Calculated properties

- monoclinic Ba₂GaGeN (space group No. 11): r2SCAN+rVV10 single-crystal elastic constant C46 -0.6 GPa
- Ti4NbNi4P4 (space group I4/m): r2SCAN meta-GGA single-crystal elastic constant C16 -9.0 GPa